Simulation summary

MS-PBEl run on Pb₂SiGe₂C (space group #156) finished: DOS near EF (about ±0.4 eV) = 0.173 states/eV per atom, E_mix (ref. Pb₂SiGe₃ and Pb₂SiC₃, both P3m1) = 60.55 meV/atom
rSCAN run on Ta₅NbC₆ (space group #189) finished: DOS near EF (about ±0.4 eV) = 0.510 states/eV per atom
r²SCAN run on Ag₂Al (space group #63) finished: DOS near EF (about ±0.4 eV) = 0.258 states/eV per atom
GGA-PBEsol run on Mo3As2P (space group P-62c) finished: DOS near EF (about ±0.4 eV) = 0.436 states/eV per atom, G_Hill = 121.4 GPa, VRH-averaged elastic modulus E = 306.1 GPa, highest zone-center phonon frequency of the computed cell = 368.9 cm⁻¹, E_mix (ref. MoP and MoAs, both P6̄m2) = 19.55 meV/atom, Poisson's ratio from the Hill-averaged bulk and shear moduli = 0.260
r²SCAN run on Nb₁₁Cu (space group #71) finished: DOS near EF (about ±0.4 eV) = 1.093 states/eV per atom
r²SCAN run on YMn₂SnSi (space group #63) finished: DOS near EF (about ±0.4 eV) = 0.536 states/eV per atom, DOS spin polarization near EF = -38.64 %, largest single-site spin moment (m_max) = 3.711 μB, E_mix (ref. YMn₂Si₂ and YMn₂Sn₂, both I4/mmm) = 46.04 meV/atom
HSE run on Ba₂CuAgGe₆ (space group #38) finished: DOS near EF (about ±0.4 eV) = 0.209 states/eV per atom, highest zone-center phonon frequency of the computed cell = 208.7 cm⁻¹
AM05 run on BaCaV₂Ni₂Sb₄ (space group #21) finished: DOS near EF (about ±0.4 eV) = 0.711 states/eV per atom, DOS spin polarization near EF = 32.96 %, largest single-site spin moment (m_max) = 1.409 μB
WC run on TaB2 (space group P63/mmc) finished: DOS near EF (about ±0.4 eV) = 0.108 states/eV per atom
HSE run on bismuth diselenide (space group #72) finished: DOS near EF (about ±0.4 eV) = 0.193 states/eV per atom
HSE run on Zr₃TaV₄Ge₄ (space group #107) finished: DOS near EF (about ±0.4 eV) = 0.323 states/eV per atom, G_Hill = 87.17 GPa, VRH-averaged elastic modulus E = 224.2 GPa, single-crystal elastic constant C11 = 389.0 GPa, single-crystal elastic constant C12 = 36.79 GPa, single-crystal elastic constant C13 = 94.16 GPa
r2SCAN+D3(BJ) run on Ta₂AgCl₁₂ (space group #2) finished: DOS near EF (about ±0.4 eV) = 0.204 states/eV per atom